| formula | system | method | remark | result |
|---|---|---|---|---|
| Cp2MoH2_ads → CpMoH2_ads + Cp_ads on Mo(110) precovered with 4.6 nm⁻² of H | supercell area of 1.75 nm² | r2SCAN+rVV10//rev-vdW-DF2 | the same calculation in rev-vdW-DF2 missed its lab check on clean surfaces' barriers; an adsorbate's ring lies on the surface, and has nearly left its metal | barrier height from the adsorbed reactant to the transition state 0.29 eV |
| reaction RhCp(CO)2* → RhCp(CO)* + CO* on Rh(211) precovered with 7.9 NH per nm² | supercell area of 1.78 nm² | RPBE//rev-vdW-DF2 | an adsorbate's ring lies on the surface, and has nearly left its metal; the barrier may be too high, as the path starts above the reactants' lowest state | barrier height from the adsorbed reactant to the transition state 0.73 eV |
| Al(C₂H₅)I₂* → Al(C₂H₅)I* + I* step on Al-terminated D0₂₃-ZrAl₃(110) | - | optB88-vdW//rev-vdW-DF2 | the same calculation in rev-vdW-DF2 missed its lab check | barrier height from the adsorbed reactant to the transition state 0.09 eV; transition-state energy relative to the gas-phase reactant -2.09 eV |
| Ir(acac)3* → Ir(acac)2* + acac* on Si-precovered Ir(111) (7.4 Si/nm²) | 1.61 nm² cell, acac: acetylacetonate | rev-vdW-DF2 | this method missed its lab check on clean surfaces' barriers; DFT didn't follow the whole path | barrier height from the adsorbed reactant to the transition state 1.41 eV; transition-state energy relative to the gas-phase reactant -0.73 eV |
| the reaction CH3CH2OH* → CH2CH2OH* + H* on Ru(0001) precovered with 9.8 O per nm² | 1.02 nm² cell | RPBE//rev-vdW-DF2 | - | barrier height from the adsorbed reactant to the transition state 1.31 eV; E_TS − E(separately adsorbed products) 0.26 eV; change in transition-state energy from the clean surface, with both energies relative to the gas 0.25 eV |
| splitting of surface-bound SiCl₂I into surface-bound SiClI and one chlorine adatom on the nickel/silicon-terminated (010) face of NiSi (b the shortest axis, c the longest) | - | RPBE//rev-vdW-DF2 | - | barrier height from the adsorbed reactant to the transition state 0.30 eV |
| reaction Cu(P(CH3)3)(Cp)* → Cu(P(CH3)3)* + (Cp)* on Al-terminated θ-CuAl2(001) precovered with 3.3 (Cp) per nm² | supercell area of 1.83 nm² | RPBE//rev-vdW-DF2 | the barrier may be far too high, as the path may not begin at the reactant's lowest pose; the surface itself rearranges; the layer rearranges into a higher form than its reference, and a lower one may exist; the search may have missed a lower arrangement of the layer; the reactant is unbound in this method, so this means little | barrier height from the adsorbed reactant to the transition state 1.84 eV |
| CH₃O* dissociation to CH₃* + O* on the CoSi₂(110) surface exposing both Co and Si | - | RPBE//rev-vdW-DF2 | - | barrier height from the adsorbed reactant to the transition state 1.12 eV |